We ran GGA-PBE on YRh$_2$Si$_2$ (yttrium rhodium silicide) (I4/mmm, #139) and found that its density is 7.08 g/cm3, its ΔE vs. competing phases is -91 meV/atom, its E$_{coh}$ is 6.08 eV per atom and its D(E$_F$) is 0.48 per eV per atom.
We ran r²SCAN on VTc$_2$Si (vanadium technetium silicide) (Fm-3m, #225) and found that its density is 8.67 g/cm3, its E$_{coh}$ is 6.06 eV per atom and its D(E$_F$) is 0.47 per eV per atom.
We ran r2SCAN+rVV10 on CaLa$_3$C (calcium lanthanum carbide) (P-3m1, #164) and found that its density is 4.90 g/cm3 and its E$_{coh}$ is 4.63 eV per atom.
We ran r²SCAN on Hf$_3$Pt$_3$Sb$_4$ (hafnium platinum antimonide) (I-43d, #220) and found that its density is 12.85 g/cm3 and its E$_{coh}$ is 5.42 eV per atom.
We ran r²SCAN on LaPtAu (P63/mmc) and found that its density is 12.52 g/cm3, its ΔE vs. competing phases is 58 meV/atom, its E$_{coh}$ is 5.32 eV per atom and its D(E$_F$) is 0.51 per eV per atom.
When Na$_2$MnS$_3$ (sodium manganese sulfide) (C2/m, #12) is calculated with r²SCAN, the density is 2.90 g/cm3, the ΔE vs. competing phases is 3 meV/atom and the E$_{coh}$ is 3.46 eV per atom.
Measurements on AlPO4 (berlinite, P3121) find a density of 2.56 g/cm³. When beta-cristobalite aluminium phosphate (F-43m, #216) is calculated with r²SCAN, the density is 1.93 g/cm3, the ΔE vs. competing phases is 25 meV/atom and the E$_{coh}$ is 5.89 eV per atom.
When BaMnIrO$_6$ (barium manganese iridium oxide) (P312, #149) is calculated with r2SCAN+U, the density is 6.13 g/cm3 and the ΔE vs. competing phases is -24 meV/atom.
When Sc$_3$NiAl$_3$Ge$_2$ (scandium nickel aluminum germanide) (P-62m, #189) is calculated with r²SCAN, the density is 4.60 g/cm3, the ΔE vs. competing phases is -37 meV/atom, the E$_{coh}$ is 4.71 eV per atom and the D(E$_F$) is 0.44 per eV per atom.
When Ba$_4$Sr$_3$V$_2$O$_{11}$ (barium strontium vanadium oxide) (I4/mmm, #139) is calculated with r2SCAN+U+rVV10, the density is 5.75 g/cm3, the ΔE vs. competing phases is 55 meV/atom and the D(E$_F$) is 0.13 per eV per atom.
When the Lu-Zn-Al compound LuZn$_2$Al$_2$ (Cmmm, #65) is calculated with r²SCAN, the density is 7.00 g/cm3, the E$_{coh}$ is 3.20 eV per atom and the D(E$_F$) is 0.316 per eV per atom.
We ran GGA-PBE on cryolite-type potassium hexafluoroyttrate (P2$_1$/c, #14) and found that its density is 2.72 g/cm3, its ΔE vs. competing phases is -5 meV/atom and its E$_{coh}$ is 4.71 eV per atom.
We ran r²SCAN on the W-Mn-Co-Ga compound WMn$_2$Co$_4$Ga (P4/mmm, #123) and found that its density is 10.22 g/cm3, its E$_{coh}$ is 4.69 eV per atom and its D(E$_F$) is 0.34 per eV per atom.
We ran r2SCAN+rVV10 on HfTiN$_2$Cl$_2$ (P2/m, #10) and found that its density is 5.66 g/cm3, its ΔE vs. competing phases is 28 meV/atom and its E$_{coh}$ is 5.98 eV per atom.
In experiments on ZrBeSi (P63/mmc), the density is 4.95 g/cm³ (filled NiAs type, X-ray diffraction). We ran r²SCAN on ZrBeSi (P63/mmc) and found that its density is 4.89 g/cm3, its E$_{coh}$ is 5.50 eV per atom and its D(E$_F$) is 0.136 per eV per atom.
As measured, KOH (P21/m) has a density of 2.06 g/cm³ (298 K) and a cohesive energy of 980.82 kJ/mol, or 3.3885 eV per atom (enthalpy of atomisation at 298.15 K). We ran GGA-PBE on KOH (potassium hydroxide) (I4/m, #87) and found that its density is 2.27 g/cm3, its ΔE vs. competing phases is 41 meV/atom and its E$_{coh}$ is 3.37 eV per atom.